| Formula | Space group | System | Functional | Remark | Result |
|---|---|---|---|---|---|
| wurtzite-type AlN containing Si at 12.5% of cation sites and charge-balancing cation vacancies at 4.17% of cation sites | - | stress-free, one quasi-random Al40Si6N48 cell, single domain | GGA-PBEsol | not checked against measurements | piezoelectric tensor element e33 1.60 C m⁻²; piezoelectric tensor element e31 -0.58 C m⁻²; piezoelectric tensor element e15 -0.34 C m⁻²; effective e31 of a clamped film -1.06 C m⁻² |
| HfAs2 (hafnium diarsenide) | Pnma | r2SCAN structure, axes b < a < c | r²SCAN | - | ballistic-limit conductance per cross-sectional area, current crossing the (111) plane 0.0781 ×10¹⁵ S/m² |
| gas-phase reaction TaOF3 → TaOF2 + F | - | - | a collision-limit estimate on ωB97M(2)//PBE0-D3(BJ) | not checked against measurements | upper bound on log10(k∞/s⁻¹) at 200 °C -50.8; upper bound on log10(k∞/s⁻¹) at 300 °C -38.8; upper bound on log10(k∞/s⁻¹) at 400 °C -30.4 |
| loss of one H atom from adsorbed CHCCHCCH to the Ru(0001) surface, leaving CHCCHCC* and H* | - | - | r2SCAN+rVV10//rev-vdW-DF2 | the same calculation in rev-vdW-DF2 missed its lab check | activation energy from the adsorbed reactant 0.86 eV |
| BN (boron nitride) | F-43m | Ru_B | HSE | - | luminescence band width at 300 K for capture of a hole by the defect with charge 0 0.63 eV |
| AlN (aluminum nitride) | P6_3mc | ordered alloy with S substituting for 1 of 8 N atoms, wurtzite structure, neutral Al8N7S cell of symmetry P3m1, in tension along [0001], other stresses relaxed | r²SCAN | run without spin, though a magnetic state lies lower at the highest stress | d(Al–N) of the most stretched bond at tensile strain ε = 11.8% 2.325 Å; d(Al–N) of the most stretched bond at tensile strain ε = 12.5% 2.402 Å; d(Al–N) of the most stretched bond at tensile strain ε = 13.1% 2.571 Å; d(Al–N) of the most stretched bond at tensile strain ε = 15% 3.952 Å |
| bare W(110) | - | Mo atom (in MoO2; bonded to 2 O, and to 3 W of the surface) of the adsorbed product of the step MoO2Cl* → MoO2* + Cl* (earlier: MoO2Cl2 dissociates at its bond to Cl), coverage 0.88 per nm² | r2SCAN ΔSCF on r2SCAN+rVV10 geometries | its lab check passed, but had no case like this; its calibration, in a metal, may not carry over; the product may have lower forms; less sure for a transition metal in a compound | EB(Mo 3d5/2) (EF = 0, calibrated to one experimental line) 227.30 eV |
| 4H-SiC | P63mc | S migration by the vacancy mechanism, path: the lowest for long-range travel within one plane, on Si's site, paired with a vacancy of Si, charge -2 | r²SCAN | not checked against measurements | migration energy ΔEm 4.54 eV |
| amorphous In-Ga oxide (In:Ga = 2:1) | - | O atom (bonded to 3 In and 1 Ga; 2.75 Å from the defect) at an O vacancy (charge +2; the missing O was bonded to 2 In and 2 Ga; nearest metals Ga at 2.2 Å, In at 2.6 Å, In at 2.7 Å, Ga at 2.7 Å and Ga at 3.4 Å) | HSE06 on r2SCAN geometries | such values missed their lab check; a learned potential made the glass | ¹⁷O NMR quadrupolar coupling parameter C_Q 2.49 MHz |
| near-interface N dangling bond back-bonded to two Si and one Ga for Si3N4 on polar GaN faces | - | 1.3 Å into the amorphous Si3N4 from interface 1, the Ga face, (0001), of GaN against Si3N4, total charge +1, reaction: N-H + H on an anion → bare N + H2 | HISS + transition-state theory with a kT/h prefactor | one path at one site in one model; the bonds that change differ from those named; more than one step, with one saddle converged; a lower spin state wasn't relaxed; no saddle lies above both ends; not checked against measurements | log10 kf (kf in s⁻¹, ZPE-corrected) at 125 °C -59.0; log10 kf (kf in s⁻¹, ZPE-corrected) at 400 °C -29.4 |
| H/Si0.5Ge0.5(100)-(2×1) at a coverage of one H on each dimer atom | - | etch step (*Ge)(*Si)SiF2 + HF(g) → (*Ge)SiF3 + *SiH (HF breaking the Si-Si back bond; once the site has reacted with 1 HF), at the Si that starts bonded to F at 1.60, F at 1.61, Si at 2.35 and Ge at 2.39 Å, whose 2.35 Å bond breaks, 1.22 nm² cell | transition-state theory on RPBE//r2SCAN+rVV10 | r2SCAN+rVV10 missed its lab check on barriers; one random arrangement of the alloy | log10 of the reaction rate per free site in s⁻¹ from the gas phase at 1 Torr and 25 °C -21.7; log10 of the reaction rate per free site in s⁻¹ from the gas phase at 1 Torr and 250 °C -11.1; log10 of the reaction rate per free site in s⁻¹ from the gas phase at 1 Torr and 600 °C -5.4 |
| am-InGaZnO4 | - | O atom (bonded to 2 Ga and 1 Zn; 3.93 Å from the defect) at an O vacancy holding one H (charge +1; as H on metal; the missing O was bonded to 1 Ga and 3 Zn; nearest metals Zn at 1.8 Å, Zn at 1.9 Å, Zn at 2.6 Å, Ga at 3.0 Å and In at 3.4 Å) | HSE06 on r2SCAN geometries | such values missed their lab check; a learned potential made the glass | ¹⁷O NMR quadrupolar coupling parameter C_Q 3.64 MHz |
| amorphous In-Ga-Zn oxide (In:Ga:Zn = 4:2:3) | - | In atom (bonded to 5 O; 2.97 Å from the defect) at an O vacancy holding two H (charge +2; as one H on metal and a hydroxyl; the missing O was bonded to 3 In; nearest metals In at 2.0 Å, In at 2.2 Å, In at 2.2 Å, Ga at 3.0 Å and Zn at 3.1 Å) | HSE06 on r2SCAN geometries | such values missed their lab check, which had only other elements; a learned potential made the glass | ¹¹⁵In C_Q 214 MHz |
| an O vacancy holding one H in amorphous In-Ga-Zn oxide (In:Ga:Zn = 3:2:1) | - | mean over sites | HSE06 (relaxed in HSE06) | a learned potential made the glass; not checked against measurements; leaves out levels buried in the valence band, so may be too shallow; some of its traps are shallow in r2SCAN, and may ionise in a larger cell | occupied Kohn–Sham defect level relative to the CBM, q = -1 -0.89 eV |
| F adsorbed on free-standing monolayer 1T-HfSe2 | - | - | HSE | a carrier spreads over the cell; such sites, shapes and spins missed their lab check | total spin moment, charge state 0 1 μB; F–Hf bond length to the nearest neighbor (q = 0) 1.92 Å; height of fluorine above the surface atomic plane of the 2D layer (charge state 0) 1.15 Å; atomic charge of F by Bader partitioning, total charge 0 -0.72 e |
| Ir(cyclo[CCHCHCHCH])(cod) adsorbed on Ir(211) | - | cod: 1,5-cyclooctadiene | optB88-vdW//rev-vdW-DF2 | the same calculation in rev-vdW-DF2 missed its lab check; some starts fell apart, so it may be short-lived | formation energy (reference species: Ir(s), CH4(g), H2(g)) 9.79 eV |
| gas-phase reaction CH2CHOH → CH2CHO + H | - | - | a collision-limit estimate on PBE0-D3(BJ) with Lindemann falloff | not checked against measurements | log₁₀ kub (s⁻¹), upper bound at T = 300 °C and p(N2) = 100 Pa -15.1 |
| polar Pca2₁ Hf0.5Zr0.5O2 containing Zn on 3.12% of cation sites together with compensating O-site vacancies on 1.56% of O sites | - | (001) film at 0% biaxial strain, one quasi-random Zr16Hf15ZnO63 cell | HSE06 on r2SCAN+rVV10 geometries | not checked against measurements | calculated band gap (counting any defect levels) 5.14 eV |
| S-loss channel forming PtS⁻ in DEA to gaseous PtS2 | - | - | PBE0-D3(BJ)//ωB97X-D3(BJ) | not checked against measurements | thermochemical onset at 0 K 1.38 eV |
| reaction TaH(Cp)* → TaH* + (Cp)* on Si-terminated TaSi2(10-12) | - | - | harmonic transition-state theory on RPBE//rev-vdW-DF2 | the surface itself rearranges | log10 of the reverse reaction rate per site in s⁻¹ at unit coverages and 300 °C 9.3 |
| wurtzite InN | P63mc | P on N's site, neutral | GGA-PBEsol | - | d_P–In (3 nearest In) 2.41 Å; P–In distance (4th nearest In atom) 2.44 Å |
| an adatom of Ti on free-standing monolayer SnO | - | - | r2SCAN+rVV10 | the electrons may not be bound; the same atoms are lower as another defect; one charge is never the lowest in HSE06 (negative U); an unsure charge correction; such values missed their lab check | (-/2-) double acceptor level above the valence band 3.87 eV; (-/2-) double acceptor level below the conduction band -0.45 eV; vacuum-referenced (-1/-2) charge transition level -1.99 eV |
| Pca2_1 ZrO2 (100) slab in vacuum (6 cation layers) | - | polar axis c, in-plane lattice relaxed, with areas as cut, bare | PBEsol on r2SCAN+rVV10 geometries | not checked against measurements; the film left that phase as it relaxed, and what it became depends on the search | surface excess energy per unit area relative to the parent crystal, averaged over both sides 1.039 J/m²; relative energy with the bulk monoclinic (P21/c) phase set to zero 330.6 meV per cation; magnitude of the vacuum-level step across the film 0.00 eV |
| polar orthorhombic (Pca21) ZrO2 with Sm on 6.25% of the cation sites and compensating vacancies on 1.56% of the O sites | - | stress-free, one quasi-random Zr30Sm2O63 cell | r2SCAN+rVV10 | - | cell volume normalized per cation site 34.40 Å^3; ⟨δ_polar⟩ of the anions from fluorite sites 0.271 Å |